Simulation summary

A missing O atom next to Sc incorporated on the Zr sublattice in monoclinic ZrO2 (charge 0, spin 1/2, on the O site with 3 Zr at a mean 2.09 Å, about C1 symmetry, nucleus: Zr with 7 O at 2.06 to 2.27 Å, 3.4 Å from the atom with the most spin) was studied in r2SCAN on HSE06 geometries (remark: hardly checked against measurements for such a metal; the orbital term is left out, and may be large; the isotropic part lacks core polarization; in a test radical the isotropic part was over 25% off the all-electron value), where its Zr-91 spin-dipolar hyperfine constant A_dip (A∥ = A_iso + 2A_dip) equals -0.40 MHz.